Computed values

Crystal  Space group  Case  Method  Remark  Result
interstitial-type H defect near the interface of an orthorhombic Hf₀.₅Zr₀.₅O₂(100) layer on non-crystalline Al₂O₃  -  site in a-Al₂O₃ at 2.5 Å from interface no. 2, bound to 1 O in the +1 state and to 2 Al in the -1 state  HISS  one site in one model; shallow levels aren't counted  stable charge state with the Fermi level at the VBM of orthorhombic Hf₀.₅Zr₀.₅O₂ 1 e; stable charge state with the Fermi level at the CBM of orthorhombic Hf₀.₅Zr₀.₅O₂ -1 e
Ir(111) slab, initially bare, with F surface coverage of 23.6 atoms per square nanometre  -  0.76 nm^2 surface supercell  r2SCAN+rVV10  a rebuilt layer, which a real surface needn't reach  number of broken back bonds per cell 17
B-tantalum(V) oxide  C2/c, #15  Re_Ta  DD-RSH-CAM  -  zero-phonon transition energy for hole capture by the q = +1 defect 2.85 eV; d_FC (hole capture, initial charge state +1) 1.23 eV; avg. phonon energy (h⁺ capture at q = +1) 82 meV; lower bound on the Huang–Rhys factor S for hole capture in charge state +1 15.0; classical barrier ΔE_b for non-radiative hole capture in the +1 charge state 0.53 eV; PL band maximum ħω_max for radiative capture of a VBM hole in charge state +1 1.62 eV
low-density a-InGaZnO₄ model with ρ = 5.53 g·cm⁻³  -  O atom (bonded to 1 In, 1 Ga and 2 Zn at 1.86 to 2.16 Å), no defects, quench #4  HSE06 on r2SCAN geometries  such values missed their lab check; a learned potential made the glass  ¹⁷O quadrupolar coupling constant C_Q 3.34 MHz
Ge(100) slab with Br surface coverage of 12.5 atoms per square nanometre, built from the bare p(2×2) surface with buckled dimers  -  removal of one surface atom as GeBr4(g), 1.28 nm^2 surface supercell  rev-vdW-DF2//r2SCAN+rVV10  not checked against measurements; a rebuilt layer, which a real surface needn't reach; an upper bound  lowest removal energy found among the sites, with any ligands supplied by the surface 1.69 eV
the reaction Mo(cyclo[CCHCHCHCH])(CO)2(NO)* → Mo(CO)2(NO)* + cyclo[CCHCHCHCH]* on Mo(110)  -  -  harmonic transition-state theory on RPBE//rev-vdW-DF2  a ligand is bound by another atom than usual; the barrier may be far too high, as the path may not begin at the reactant's lowest pose; DFT didn't follow the whole path  log10 of the forward rate constant in s⁻¹ at 200 °C -8.9; log10 of the forward rate constant in s⁻¹ at 300 °C -4.7; log10 of the forward rate constant in s⁻¹ at 400 °C -1.7
one In atom on free-standing monolayer 1H-MoTe2 with one Mo vacancy  -  -  r2SCAN+rVV10  not checked against measurements; assumes that the spin changes freely; leaving the opening costs more  through-plane migration barrier across the sheet from the deepest site 1.87 eV
elemental silicon-I  -  Taᵢ, μ_tot(q = +2) = 3 μB, μ_tot(q = +1) = 2 μB  r2SCAN  the spin is unsure; such values missed their lab check  structural relaxation energy of the q = +2 state from the atomic positions of the q = +1 state 0.07 eV; Huang–Rhys factor in charge state +2, starting from the geometry of charge state +1 2.5; effective phonon frequency ħΩ for charge state +2 in the +2/+1 configuration coordinate diagram 27 meV; structural relaxation energy of the q = +1 state from the atomic positions of the q = +2 state 0.07 eV; Huang–Rhys factor in charge state +1, starting from the geometry of charge state +2 2.4; effective phonon frequency ħΩ for charge state +1 in the +2/+1 configuration coordinate diagram 28 meV
clean GaAs(001) with the c(4×4)β reconstruction  -  reaction Si2H6(g) → SiH3* + SiH3* (dissociative adsorption) at the two atoms of one dimer (bare As and bare As), dimer at the centre of its block, simulation cell of 1.28 nm²  transition-state theory on rev-vdW-DF2//r2SCAN+rVV10  r2SCAN+rVV10 missed its lab check on barriers  log10 of the number of barrier crossings per second per free site from the gas at 1 Torr, 400 °C -8.7; log10 of the number of barrier crossings per second per free site from the gas at 1 Torr, 550 °C -6.7; log10 of the number of barrier crossings per second per free site from the gas at 1 Torr, 700 °C -5.3; log10 of the rate constant in s⁻¹ from the adsorbed state at 400 °C -0.7; log10 of the rate constant in s⁻¹ from the adsorbed state at 550 °C 1.6; log10 of the rate constant in s⁻¹ from the adsorbed state at 700 °C 3.2
one Zn atom on free-standing graphene with a single C vacancy  -  -  rev-vdW-DF2 on r2SCAN+rVV10 geometries  not checked against measurements  penetration barrier through the sheet from the landing site 1.83 eV
cubic YSn₃  -  -  TASK  not checked against measurements  ρ₀λ figure of merit in the constant-mean-free-path approximation 9.04 ×10⁻¹⁶ Ω m²
the second transition state in the aqueous cleavage of the Si-Ge bond of SiH2(OH)-GeH3 (a cluster model of SiGe) by F⁻  -  3 further explicit waters, etchant at 1 mol/L, associative path; at this point: Si-Ge breaks  ωB97M-V/SMD//B3LYP-D4  -  Si-Ge Wiberg bond order (bond to the leaving group) 0.28; IAO partial charge of the central Si 1.34 e; leaving Ge atom charge (IAO) -0.31 e
GaEt3 adsorbed on bare bixbyite In2O3(111)  -  coverage 0.56 per nm², intact  HSE06-D3//r2SCAN+rVV10  not checked against measurements  adsorption energy E_ads (negative = exothermic) -1.93 eV
quartz (silicon dioxide)  P3₂21, #154  C_Si, charge -1, spin 1/2, about C1 symmetry, nucleus: Si with 4 O at 1.61 to 1.63 Å, 2.65 Å from the atom with the most spin  PBEsol on HSE06 geometries  this charge is never the stable one  Voronoi spin population of the atom 0.006 electrons
bare TiN(100) surface  -  reaction Ru(PhEt)(Et-chd) → Ru(PhEt)* + Et-chd* (Ru(PhEt)(Et-chd) = (1-ethyl-1,4-cyclohexadiene)(ethylbenzene)ruthenium) at a full inhibitor layer of butanal (bound by butanal → C4H7O* + ½ H2; 5.6 per nm²), 1.78 nm² periodic slab, gas held at 10 Pa  transition-state theory on optB88-vdW//r2SCAN+rVV10  not checked against measurements; from a constrained structure, not a true saddle; its electronic state is in doubt; the final products' energy is unknown; with estimated vibrations  lg(r_net / s⁻¹) per site, competing pathways excluded, T = 150 °C -58.6; lg(r_net / s⁻¹) per site, competing pathways excluded, T = 250 °C -47.7; lg(r_net / s⁻¹) per site, competing pathways excluded, T = 350 °C -40.2
RhBi2  P21/c  r2SCAN structure, axes b < a < c  HSE06 + Boltzmann transport with a constant mean free path  the same calculation in r2SCAN missed its lab check; so anisotropic that a polycrystal's value can lie far from the mean  direction-averaged initial slope dρ_H/dB of the ordinary Hall resistivity at 295 K (negative if electron-like) -18.2 ×10⁻¹⁰ m³/C